According to r2SCAN meta-GGA, Ba1 Cu2 Se2 (I4/mmm, #139) has a magnetic moment of 0.00 μB/atom.

According to r2SCAN meta-GGA, Ag5 Cd8 Pd3 (Pmm2, #25) has a volume of 18.0 Å³/atom.